First-principles data

Formula, Symmetry, Functional, Result
HgInSCl, R3m, r2SCAN+rVV10, energy separation between the two highest valence bands 2.17 eV
CrW₂, "I4/mmm, No. 139", r²SCAN, spectral reflectance R(λ) at 450 nm 60 %; spectral reflectance R(λ) at 550 nm 57 %; spectral reflectance R(λ) at 633 nm 59 %; spectral reflectance R(λ) at 650 nm 60 %